WTa5Nb (Cm); PET-MAD-S 1.6 (machine-learned potential); bulk elastic modulus 141 GPa
TaCo (Cmcm), (010) surface, 8.3 Å film; HSE06 (remark: doubtful: it includes the strain energy of another functional's geometry); surface energy σ 2.96 J m⁻²
CaLaS2(110) surface (P4/mmm), film 14.3 angstroms in thickness; r²SCAN; electron work function 1.93 eV
V3Te (Pm-3n), substitutional I on the Te site, on 1 of 8 sublattice sites; r²SCAN; a 4.882 angstrom; average distance from the dopant site to its 12 nearest neighbors 2.732 angstrom; relative change in mean atomic volume -0.036 %
K5H4F (Immm), substitutional Cl on the F site, on 1 of 5 sublattice sites; r²SCAN; calculated largest eigenvalue gap in the neighborhood of the Fermi level 4.086 eV; calculated energy gap between occupied and unoccupied states 4.086 eV
Y5AuCu4(110) surface (P4/mmm), film 9.8 angstroms in thickness; HSEsol; electron work function 3.25 eV
ScMnPd6 (P4/mmm), substitutional Ti on the Mn site, on 1 of 4 sublattice sites; r²SCAN; DOS near E_F (about ±0.4 eV) 0.710 states/eV per atom; spin polarization ratio near the Fermi energy -2.77 %; total spin magnetic moment of the cell 13.84 μ_B; maximum local spin moment 4.201 μ_B
ZrTiPd (P4/mmm), (110) surface, 9.0 Å film; rev-vdW-DF2; electron work function 3.99 eV